Computed values

Experimentally, Mg3Cd (P63/mmc) has a Debye temperature of 290 K. Calculations on Mg3Cd (space group P63/mmc) with vdW-DF-cx yield a longitudinal sound velocity of 4.43 km s⁻¹, a transverse sound speed c_T of 2.44 km s⁻¹ and a Debye temperature θ_D of 291 K.

Experimentally, Ti (P63/mmc) has a longitudinal speed of sound of 6100 m/s (typical value), a transverse speed of sound of 3182 m/s (293 K) and a Debye temperature of 420 K (α, calorimetric). With DFT-LDA, we obtain for hexagonal close-packed Ti a longitudinal sound velocity of 6.13 km s⁻¹, a transverse sound speed c_T of 2.98 km s⁻¹ and a Debye temperature θ_D of 394 K.